DFT results

With r²SCAN+D4, we obtain for Al substituting for Cd in CsMg2Cd2As3 (space group Pmmm) (1 in 8) (remark: doubtful) an energy of substitution of 0.22 eV. Calculations on the point defect Nb(Ta) in PtS2Se2Ta (space group P3m1) (1 in every 4 substituted) with LDA (remark: doubtful: it includes the strain energy of another functional's geometry) yield an energy of substitution of -0.12 eV. Calculations on the point defect Hf(Nb) in intermetallic TiNbAl2 (space group P4/mmm) (1 in every 8 substituted) with PBEsol yield an energy of substitution of -0.01 eV. With MACE-MPA-0 (machine-learned potential), we obtain for the point defect Ga(Co) in manganese cobalt germanide Mn2CoGe (space group F-43m) (1 in every 8 substituted) an energy of substitution of 1.38 eV. With r²SCAN+rVV10, we obtain for the point defect Ni(Si) in Lu2O5Si (space group P2_1/c) (1 in every 4 substituted) an energy of substitution of 8.32 eV. With SevenNet-l3i5+D3(BJ) (machine-learned potential), we obtain for Pb substituting for Ag in LiAgGa2S4 (space group I-4) (1 in 4) an energy of substitution of 0.57 eV. With MACE-MPA-0+D3(BJ) (machine-learned potential), we obtain for the point defect Ge(O) (site 1 of 4) in barium zinc oxide Ba2ZnO3 (space group C2/c) (1 in every 12 substituted) an energy of substitution of 5.87 eV. Calculations on the point defect Cd(Zn) (site 1 of 2) in strontium zinc arsenide Sr2Zn2As3 (space group C2/m) (1 in every 12 substituted) with PET-OMat-S+D3(BJ) (machine-learned potential) yield an energy of substitution of 0.19 eV. With rMS-RPBEl, we obtain for Mn substituting for V in ZrNbV4 (space group F-43m) (1 in 16) (remark: doubtful: it includes the strain energy of another functional's geometry) an energy of substitution of -0.75 eV. With PBEsol, we obtain for the point defect S(Se) in Se2TeZn3 (space group I-4m2) (1 in every 10 substituted) an energy of substitution of -0.20 eV. With PBEsol, we obtain for Cd substituting for Zn in ZnTiSiO5 (space group Cc) (1 in 4) an energy of substitution of 0.63 eV. With r2SCAN, we obtain for Ge substituting for Tl in CaTl2O4 (space group Cmcm) (1 in 12) an energy of substitution of -2.30 eV.